Computed values

When B at a subsurface interstitial site of Al-terminated NiAl(100) (1.5 B atoms/nm², lowest-energy site within 2.15 Å below the surface) is calculated with rev-vdW-DF2 (remark: this method missed its lab check on pure metals; a host atom moved far off its site; metastable, as a structure with a displaced host atom lies lower), the energy relative to B on the surface is 1.80 eV.